orthorhombic MnAlGe (No. 62) / r²SCAN / one-dimensional rms displacement of Mn atoms at 0 K: 0.043 angstrom / one-dimensional rms displacement of Al atoms at 0 K: 0.054 angstrom / one-dimensional rms displacement of Ge atoms at 0 K: 0.042 angstrom
orthorhombic Ca3AlAs3 (No. 62), electrons / r²SCAN+SOC / maximum power factor divided by relaxation time at 300 K: 4.7 ×10¹⁰ W/(m K² s) / maximum power factor divided by relaxation time at 600 K: 13 ×10¹⁰ W/(m K² s) / maximum power factor divided by relaxation time at 900 K: 21 ×10¹⁰ W/(m K² s)
GaVO4 (I-4), holes / r²SCAN+SOC (remark: The holes are so heavy that they may hop rather than move in bands, which the calculation assumes) / S at carrier concentration 1e+18 cm⁻³ and T = 600 K: 890 μV K⁻¹ / S at carrier concentration 1e+19 cm⁻³ and T = 600 K: 692 μV K⁻¹ / S at carrier concentration 1e+20 cm⁻³ and T = 600 K: 494 μV K⁻¹ / S at carrier concentration 1e+21 cm⁻³ and T = 600 K: 294 μV K⁻¹
orthorhombic CaRhIn4 (No. 51) / r²SCAN / ρ (I ∥ a) at 300 K: 27 μΩ cm / b-axis resistivity at 300 K: 12 μΩ cm / electrical resistivity along the c axis at 300 K: 21 μΩ cm
NaYGeO4 (Pnma), at 600 K / r²SCAN / phonon frequency below which 50% of the heat is carried for a grain size of 100 nm: 77 cm^-1 / phonon frequency below which 90% of the heat is carried for a grain size of 100 nm: 219 cm^-1
orthorhombic CaY2F8 (No. 42), electrons / HSE06+SOC / S at carrier concentration 1e+18 cm⁻³ and T = 600 K: -521 μV K⁻¹ / S at carrier concentration 1e+19 cm⁻³ and T = 600 K: -324 μV K⁻¹ / S at carrier concentration 1e+20 cm⁻³ and T = 600 K: -144 μV K⁻¹
rhombohedral TiTa(PO4)3 (No. 161) / r²SCAN / static ε_r: 12
monoclinic Cu2MgSiTeSe3 (No. 8) / HSE06+SOC / S (undoped, τ ∝ 1/DOS, 900 K): -930 μV K⁻¹